Computed values

formula	system	method	remark	result
mono-H-terminated Si(100)-(2×1) (one H bonded to each dimer atom)	etch step (*O)2(*SiH)SiH + H2O2(g) → (*O)2SiH(OH) + *SiH(OH) (H2O2 breaking the Si-Si dimer bond; O inserted in two of its back bonds), 1.18 nm² cell	r²SCAN+rVV10	its electronic state is in doubt	ZPE correction to Ea (from the adsorbed state) -0.09 eV; ΔZPE of the transition state relative to the separated reactants -0.03 eV
alpha-cristobalite SiO₂ (101) surface, single silanol coverage 4.9 /nm²	reaction O-WF5* + ZnEt2 → O-WEtF4* + ZnEtF (ligand swap with a co-reactant; following O-H* + WF6 → O-WF5* + HF; the grafted W is bonded to one O of the surface), 1.63 nm² cell	r²SCAN+rVV10	-	zero-point vibrational contribution to the activation energy out of the adsorbed precursor state 0.00 eV; ZPE(TS) − ZPE(separated reactants) 0.01 eV; change in zero-point energy on adsorption, before reaction 0.01 eV; zero-point vibrational energy (ZPVE) correction to the reaction energy between separated reactants and separated products 0.01 eV